First-principles data

| crystal | space group | functional | volume [Å³/atom] |
|---|---|---|---|
| N₂ScTi₂ | Immm, #71 | DFT (r2SCAN) | 12 |